Within HISS, the lead cadmium telluride Pb2CdTe3 in P-3m1, No. 164 is found to have a theoretical widest gap near the Fermi level of 0.624 eV and a theoretical gap between filled and empty levels of 0.624 eV.
Within HISS, the lanthanum bismuth telluride La2BiTe in I41/amd, No. 141 is found to have a density of states within about 0.4 eV of the Fermi level of 0.381 states/eV per atom.
Within r2SCAN+D3(BJ), a sheet of Mo5S3Se7 in Cm (1 layer) is found to have an electron effective mass of 0.49 m_e.
BaCoAuP in P4/nmm was studied in PBEsol, where its magnetic moment equals 0.10 μB/atom.
The (100) surface of CdZn4O5 in I-4 (14.7 Å film) was studied in HSE03, where its theoretical band gap equals 1.88 eV.
Within PBEsol+D3(BJ), a (1 0 0) slab of uranium iridium silicide UIrSi3 in I4mm, No. 107 (film 6.2 angstroms in thickness) (remark: doubtful: it includes the strain energy of another functional's geometry) is found to have a surface energy of 2.34 J/m2.
a NbTiCN(1 1 0) slab in C2/m, No. 12 (film 7.8 angstroms in thickness) was studied in PBEsol, where its theoretical band gap equals 0.00 eV.
Within r2SCAN, a (0 1 0) slab of cobaltite (CoAsS) (film 11.0 angstroms in thickness) is found to have a surface energy of 1.40 J/m2.
Nb2TiVO8 in Imm2 was studied in HSE06, where its density of states within about 0.4 eV of the Fermi level equals 0.146 states/eV per atom, its spin polarisation near the Fermi level equals 96.33 % and its largest spin moment on one atom equals 1.773 μB.
Mg substituting for Li in LiVPO5 in Pnma (1 in 4) was studied in PBEsol, where its theoretical widest gap near the Fermi level equals 1.887 eV and its theoretical gap between filled and empty levels equals 0.000 eV.
Within PBEsol, the (110) surface of Ti2GeSi3 in Pmm2 (4.5 Å film) is found to have a surface energy of 1.44 J/m2.
Within HSE06, a (1 1 0) slab of palladium nickel antimonide PdNiSb in F-43m, No. 216 (film 10.4 angstroms in thickness) is found to have a density of states within about 0.2 eV of the Fermi level of 0.455 states/eV per atom.
Cu5NiAl6 in P2/m was studied in MACE-MPA-0 (machine-learned potential) (remark: doubtful: it relaxed to a cell whose proportions differ from the given one's by over 8%), where its shear modulus (Hill average) equals 42.39 GPa, its Young's modulus (Hill average) equals 114.4 GPa, its highest zone-centre vibration of the computed cell equals 327.2 cm⁻¹, its Poisson's ratio (Hill average) equals 0.350, its longitudinal speed of sound in a polycrystal equals 5.673 km/s and its transverse speed of sound in a polycrystal equals 2.728 km/s.
Within LDA, the (010) surface of BiSeI in Pnma (8.5 Å film) (remark: doubtful: it includes the strain energy of another functional's geometry) is found to have a surface energy of 0.37 J/m2.
A neutral missing tin atom (v_Sn) in Hf5AgSn3 intermetallic in P63/mcm, No. 193 (36-atom supercell) was studied in r2SCAN-L, where its density of states within about 0.4 eV of the Fermi level equals 0.669 states/eV per atom.
Within PBEsol, the (10-10) surface of NiGaF6 in R-3 (7.1 Å film) is found to have an electron affinity of 8.48 eV.
Within r2SCAN, a neutral Pd vacancy (site 2 of 2) in Ca5Pd2Ge in Fmmm (32-atom cell, from the pure elements) (remark: doubtful: a label or description may not fit the structure that was computed) is found to have a formation energy of 1.85 eV.
Ni3Cu2Ga intermetallic in Cmmm, No. 65 was studied in PBEsol, where its formation energy equals -0.18 eV/atom.
The (110) surface of Sc3HfCu2 in P4mm (9.0 Å film) was studied in HSE06 (remark: doubtful: it includes the strain energy of another functional's geometry), where its surface energy equals 1.30 J/m2.
A (1 1 1) slab of nickel indium nitride Ni6In2N in Fm-3m, No. 225 (film 8.7 angstroms in thickness) was studied in HSE06 (remark: doubtful: it includes the strain energy of another functional's geometry), where its surface energy equals 1.41 J/m2.
a Hf6C3N2O(1 0 0) slab in C2/m, No. 12 (film 13.7 angstroms in thickness) was studied in r2SCAN, where its mean distance to the nearest neighbour equals 2.213 Å, its distance between the film's outermost nuclei equals 11.55 Å and its shortest distance between two atoms equals 2.124 Å.
the yttrium zirconium nitride YZr2N3 in P-3m1, No. 164 was studied in LDA, where its density of states within about 0.2 eV of the Fermi level equals 0.270 states/eV per atom.
A 2D sheet of cadmium iodide CdI2 in R-3m, No. 166 (2 ML) was studied in r2SCAN+D3(BJ)-ATM, where its cleavage energy equals 0.17 J/m2.
KTiS2 in R-3m was studied in PET-MAD-S 1.6 (machine-learned potential), where its volume equals 20.4 Å³/atom.
Within HSE06, the cesium rubidium rhodium oxide Cs3RbRhO4 in Cm, No. 8 is found to have a magnetic moment of 0.33 μB/atom.
Mo2CrPdN in P4/mmm was studied in OFR2, where its theoretical band gap equals 0.00 eV.
A hafnium-for-tantalum substitution (Hf_Ta) in gamma′-Co3Ta (1 in every 8 substituted) was studied in PET-OMat-S (machine-learned potential), where its substitution energy equals 0.02 eV.
an Ag2TeS(1 0 0) slab in Cmc21, No. 36 (film 11.1 angstroms in thickness) was studied in PBEsol (remark: doubtful: the gap is so narrow that the bands may be crossed or inverted), where its theoretical band gap equals 0.14 eV.
A (11-20) slab of BaNi3 intermetallic in R-3m, No. 166 (film 8.1 angstroms in thickness) was studied in r2SCAN (remark: doubtful: the cells may be in different spin or electronic states, so their differences needn't come from the stated change), where its density of states within about 0.2 eV of the Fermi level equals 1.275 states/eV per atom.
A hafnium-for-niobium substitution (Hf_Nb) in a sheet of niobium bromide Nb3Br8 (1 in every 9 substituted) was studied in r2SCAN+SOC (remark: doubtful: the average over energy may be far from the value at the Fermi level itself, and can even change the other way), where its density of states within about 0.4 eV of the Fermi level equals 0.222 states/eV per atom.
Within SCAN+rVV10, SrSnF6 in Fm-3m is found to have an electron effective mass of 0.69 m_e.
Within SevenNet-0 (machine-learned potential), neutral interstitial boron (B_i) in Fe2Pt3Ni3 intermetallic in Pmmm, No. 47 (32-atom cell, μi = μi(pure element)) is found to have a formation energy of 0.13 eV.